the gas-phase reaction Al(iPr-amd)(CH3)2 → Al(iPr-amd)(CH3) + CH3, iPr-amd: N,N'-diisopropylacetamidinate by optB88-vdW//PBE0-D3(BJ) (remark: not checked against measurements) -> reaction enthalpy at 298 K 339.1 kJ/mol
gas-phase ligand-exchange reaction WF₆ + TiCl₄ → WClF₅ + TiCl₃F by PW6B95-D3(BJ)//ωB97X-D3(BJ) (remark: not checked against measurements) -> reaction enthalpy at 298 K 13.5 kJ/mol
gas-phase reaction MoH2Cp2 + SiH3OH → MoH(OSiH3)Cp2 + H2, second reactant: a molecular model of a lone silanol, in its smallest model; surface modeled: silica by PW6B95-D3(BJ)//ωB97X-D3(BJ) (remark: not checked against measurements) -> reaction enthalpy at 298 K 0.2 kJ/mol
gas-phase reaction Ru(allyl)2(cod) + H2 → Ru(allyl)H(cod) + propene, cod: 1,5-cyclooctadiene by ωB97M(2)//PBE0-D3(BJ) (remark: not checked against measurements; a species has a lower, rearranged form) -> reaction enthalpy at 298 K 86.3 kJ/mol
gas-phase reaction Rh(allyl)(CO)2 + H2 → RhH(CO)2 + propene by ωB97M(2)//PBE0-D3(BJ) (remark: not checked against measurements) -> reaction enthalpy at 298 K 124.0 kJ/mol
the gas-phase reaction Y(NEtMe)3 + NH3 → Y(NH2)(NEtMe)2 + HNEtMe by r2SCAN-D4//PBE0-D3(BJ) (remark: not checked against measurements) -> reaction enthalpy at 298 K 2.7 kJ/mol
gas-phase reaction TiH(OEt)3 → Ti(OEt)2 + EtOH by PBE0-D3(BJ) (remark: not checked against measurements) -> reaction enthalpy at 298 K 260.9 kJ/mol, reaction entropy at 298 K and 1 bar 180 J/(mol K)
gas-phase reaction cyclo[C(CH3)(SiH3)CHCHCHCH] → cyclo[C(SiH3)CHCHCHCH] + CH3 by r2SCAN-D4//PBE0-D3(BJ) (remark: not checked against measurements) -> reaction enthalpy at 298 K 269.5 kJ/mol